DFT results

| crystal | space group | theory | remark | energy of mixing ΔE_mix (reference states: W₃MoS₈ and Ta₃MoS₈, both in space group Cm) [meV/atom] |
|---|---|---|---|---|
| Ta2WMoS8 | Cm | PET-OMAD-S (machine-learned potential) | doubtful: it includes the strain energy of another functional's geometry | -9.266 |